Simulation summary

| Crystal | Space group | Theory | Remark | Pugh's ratio B/G | Longitudinal sound velocity v<sub>L</sub> [km s⁻¹] | Transverse elastic wave velocity v<sub>t</sub> [km s⁻¹] | v<sub>m</sub> [km s⁻¹] | T<sub>D</sub> [K] | κ<sub>min</sub> [W/m-K] |
|---|---|---|---|---|---|---|---|---|---|
| Ca2RuSnN | P4/mmm | r2SCAN | metallic, and in good metals electrons carry most of the heat | 1.95 | 4.93 | 2.72 | 3.03 | 335 | 0.79 |
| MnFe<sub>3</sub>P<sub>4</sub> | Pm | r2SCAN | metallic, and in good metals electrons carry most of the heat | 1.20 | 7.33 | 4.60 | 5.07 | 668 | 1.8 |